Simulation summary

VS [P63/mmc] / r2SCAN+rVV10 / density: 4.46 g/cm³ / energy above competing phases: -101 meV/atom / cohesive energy: 5.34 eV/atom; vs measured: density = 4.89 g/cm³ (hexagonal, theoretical density)
Na3Mn2O5 [P-1] / r2SCAN+U / density: 4.02 g/cm³ / energy above competing phases: 30 meV/atom
K2AgTaSe4 [Fddd] / r²SCAN / density: 4.57 g/cm³ / cohesive energy: 3.92 eV/atom
NaLi2Zn3P3 [R3m] / r2SCAN+rVV10 / density: 3.85 g/cm³ / energy above competing phases: 103 meV/atom / cohesive energy: 2.73 eV/atom